Computed values

Calculations on a Zn atom (bonded to 4 O; 3.75 Å from the defect) at interstitial H (charge -1; as H on metal; nearest metals Zn at 1.6 Å, In at 2.1 Å, Zn at 2.1 Å, Ga at 3.0 Å and In at 3.2 Å) in amorphous InGaZnO4 of low density (4.75 g/cm³) with r2SCAN (remark: such values missed their lab check; a learned potential made the glass; usually not the lowest form at this charge) yield a ⁶⁷Zn quadrupolar coupling constant C_Q of 26.1 MHz and an electric field gradient asymmetry parameter of 0.78.
Calculations on the monoclinic P21/c phase of HfO2 with 75% of its cations replaced by Zr plane by plane in adjacent cation planes normal to a of the polar phase (fully relaxed Zr24Hf8O64 supercell) with PBEsol yield a direction-averaged clamped-strain static permittivity of 20.0, a minimum principal static dielectric constant (clamped, constant strain) of 16.4, a middle eigenvalue of the static dielectric tensor at fixed strain of 20.8 and an ε_max^S (static, largest principal value) of 22.9.
With r2SCAN + a Boltzmann size-effect model, we obtain for Zr2Al (I4/mcm) (monocrystalline with (100) top facet, current flow along [001], zero surface specularity) (remark: not checked against measurements; its bulk resistivity comes from a calculation that missed its lab check) an electrical resistivity at T = 295 K for a square cross-section interconnect line with 5 nm width of 43.1 μΩ·cm, an electrical resistivity at T = 295 K for a square cross-section interconnect line with 10 nm width of 37.1 μΩ·cm and an electrical resistivity at T = 295 K for a square cross-section interconnect line with 20 nm width of 34.3 μΩ·cm.
Calculations on the elementary step BH2OC(CH3)(CHC(CH3)(O))* → BHOC(CH3)(CHC(CH3)(O))* + H* over the Cu(111) slab with rev-vdW-DF2 yield a breaking B-H bond distance at the TS of 1.86 Å, a magnitude of the TS imaginary frequency with the slab atoms held fixed of 661 cm⁻¹, a transition-state net Bader charge of the adsorbate of -0.43 e and a zero-point energy correction to the forward activation energy of -0.11 eV.